DFT results

## free-standing 2H-WS$_{2}$ monolayer containing Cr_W beside V_S
r2SCAN+rVV10 results
remark: a lower bound, as the guest's own compounds aren't counted; not checked against measurements
E$_{f}$ (q = 0, W-rich, μ_Cr = μ(bcc Cr)): 2.54 eV
E$_{f}$ (q = 0, S-rich, μ_Cr = μ(bcc Cr)): 1.27 eV

## Cu substituting for W in free-standing monolayer 2H-WSe$_{2}$
r2SCAN+rVV10 results
remark: a lower bound, as the guest's own compounds aren't counted; not checked against measurements
formation energy of the neutral defect under W-rich conditions, with μ_Cu referenced to fcc Cu: 4.59 eV
formation energy of the neutral defect under Se-rich conditions, with μ_Cu referenced to fcc Cu: 2.96 eV